Simulation summary

With r²SCAN+rVV10, we obtain for the trigonal CaMg2N2 (0001)/cubic CsH (100) interface a work of separation of 0.327 J/m², a shortest distance across of 2.20 Å and an interface dipole of 1.79 eV.